{"compound": "CoFeB2", "space_group": "P21/m", "method": "DFT (PBE)", "total magnetic moment per atom [μ_B/atom]": 0.26}
{"compound": "VWSSe3", "space_group": "P3m1", "method": "LDA (VWN)", "total magnetic moment per atom [μ_B/atom]": 0.10}
{"compound": "In3Au3Co2", "space_group": "P3m1", "system": "uniaxial strain ∥ [0001]: +1.5%", "method": "DFT-LDA", "total magnetic moment per atom [μ_B/atom]": 0.32}
{"compound": "Mn4CaO8", "space_group": "R-3m", "system": "ε_biax = -0.5% in the (0001) plane", "method": "DFT (PBE)", "total magnetic moment per atom [μ_B/atom]": 0.77}
{"compound": "HfTiCrN3", "space_group": "P3m1", "system": "(0001) in-plane biaxial strain of +2%, no out-of-plane cell relaxation", "method": "DFT (PBEsol)", "total magnetic moment per atom [μ_B/atom]": 0.35}
{"compound": "ScMn6Sn6", "space_group": "P6/mmm", "method": "DFT (PBEsol)", "total magnetic moment per atom [μ_B/atom]": 0.98}
{"compound": "AlCr3Mg2O8", "space_group": "C2/m", "method": "DFT (r2SCAN)", "total magnetic moment per atom [μ_B/atom]": 0.21}
{"compound": "Fe2AgNaO3", "space_group": "P212121", "method": "DFT (r2SCAN)", "total magnetic moment per atom [μ_B/atom]": 0.00}
{"compound": "Fe2CoPt2Ru3", "space_group": "Pmm2", "system": "on the lattice of Fe2CoPt2Ni3", "method": "PW91", "total magnetic moment per atom [μ_B/atom]": 0.64}
{"compound": "NiMnCl2I2", "space_group": "Cm", "system": "uniaxial strain ∥ [001]: +2.4%", "method": "rev-vdW-DF2", "total magnetic moment per atom [μ_B/atom]": 1.16}
{"compound": "IrCoAl2", "space_group": "P4/mmm", "system": "+2.4% uniaxial strain along [100], other dimensions held", "method": "DFT (PBEsol)", "total magnetic moment per atom [μ_B/atom]": 0.06}
{"compound": "ScRuBi2O6", "space_group": "R3", "method": "DFT-LDA", "total magnetic moment per atom [μ_B/atom]": 0.10}
{"compound": "MnSrCO2", "space_group": "Pmmm", "method": "DFT (PBE)", "total magnetic moment per atom [μ_B/atom]": 0.00}
{"compound": "Ir3CoMgO8", "space_group": "P63mc", "method": "PBE+U", "total magnetic moment per atom [μ_B/atom]": 0.17}
{"compound": "Pd3Co3FeMn", "space_group": "P4mm", "method": "DFT (PBE)", "total magnetic moment per atom [μ_B/atom]": 1.57}
{"compound": "B2 MnNi", "space_group": "Pm-3m", "method": "RPBE", "total magnetic moment per atom [μ_B/atom]": 2.23}